The band of the bend of OH bonded to Hf (one mode per cell) at the reacting site before the step (O)2HfCl2* + H2O → (O)2HfCl(OH)* + HCl (earlier: HfCl4 binds at O-H and loses Cl as HCl, then the grafted group loses Cl as HCl to another O-H) on OH-covered monoclinic HfO$_2$($\bar{1}$11) (2.3 terminal OH nm⁻², 2.3 bridging OH nm⁻²) (A$_{cell}$ = 1.3 nm²) was studied in rev-vdW-DF2 (remark: such values missed their lab check in r2SCAN+rVV10), where its harmonic wavenumber equals 664 cm-1.

the reaction Mo(NH)Cl2* + H* → Mo(NH)Cl* + HCl* on Mo/N-terminated β-Mo2N(001) was studied in RPBE//rev-vdW-DF2 (remark: this method puts whole depositions too far uphill), where its reaction energy (each species adsorbed separately) equals 1.45 eV.

Within ωB97M-V/SMD//B3LYP-D4, the oxidation of the Ge–Si bond in the SiGe cluster model GeF$_3$-SiH$_3$ by H$_2$O$_2$ in aqueous solution (3 additional explicit water molecules, 1 M etchant, stepwise oxidation) (remark: this method missed its lab check; another path, with a much lower barrier, may be taken instead; ωB97M-V's barriers for Ge and SiGe are far above those from measured etch rates) is found to have a gas-phase electronic part of the Gibbs energy barrier at 25 °C of 118.1 kJ/mol, a continuum solvation part of the Gibbs energy barrier at 25 °C of -40.2 kJ/mol, a zero-point part of the Gibbs energy barrier at 25 °C of -8.3 kJ/mol, a thermal enthalpy part of the Gibbs energy barrier at 25 °C of 1.2 kJ/mol and an entropic (-TΔS) part of the Gibbs energy barrier at 25 °C of -3.8 kJ/mol.

Within r2SCAN+rVV10, Si(110) with one H on every top Si atom after H→F exchange of 9.6 per nm² (A = 1.25 nm² per surface cell) (remark: this method missed its lab check on level shifts) is found to have a shift of the vacuum level from the unmodified surface (against the potential deep in the slab) of 1.73 eV.

the perovskite polymorph of SrHfO$_3$ ((001) film, biaxial ε$_∥$ = 0%, SG Pnma) was studied in PBEsol (remark: not checked against measurements), where its strain energy relative to the stress-free cell equals 0.0 meV per formula unit and its mean in-plane stress (positive if tensile) equals 0.1 GPa.

Pca21-phase Hf$_{0.5}$Zr$_{0.5}$O$_2$ with aluminum on 6.25% of its cation sites, 1.56% of its O sites vacant to compensate and a further 3.12% vacant without compensation (zero stress, single Hf$_{15}$Zr$_{15}$Al$_2$O$_{61}$ SQS cell, homogeneous polarization switching with polar and spacer layers interchanged) was studied in r2SCAN+rVV10 (remark: not checked against measurements; an electronic state is unsure), where its energy of the reversed state relative to the start, with the dopants left in place equals 51.7 meV per formula unit and its spontaneous polarization (half the charge switched along c) equals 45.3 μC/cm².

Within transition-state theory on r2SCAN+rVV10, bis(ethylbenzene)molybdenum adsorbed on a full inhibitor layer of pyridine (bound by pyridine → C5H4N* + ½ H2; 4.7 per nm²), less one molecule per cell, on clean W(110) (at a gas pressure of 10 Pa, in a 1.48 nm² simulation cell) (remark: not checked against measurements; a structure isn't fully relaxed; with estimated vibrations) is found to have a log10 of the equilibrium fractional coverage by the intact molecule, ignoring reactions (250 °C) of -2.1.

Within RPBE ΔSCF on r2SCAN+rVV10 geometries, a C atom (bonded to H, C and 2 Co) of intact adsorbed dicobalt hexacarbonyl tert-butylacetylene on clean Rh(111) (1.01 nm⁻² coverage) (remark: its lab check passed, but had no case like this; at best metastable, as a reacted form is lower) is found to have a core-level C 1s binding energy (from the Fermi level, calibrated to one measured line) of 283.57 eV.